Formula	Space group	Case	Functional	Remark	Substitution energy [eV]
CaGeTe2	R-3m	As substituting for Te, 1 in 14	AM05	doubtful: it includes the strain energy of another functional's geometry	1.31
monoclinic AuHf4Pt3	Pm, #6	Au-site Hg (Hg_{Au}), 1 in 4	DFT (LDA)	doubtful: it includes the strain energy of another functional's geometry	1.00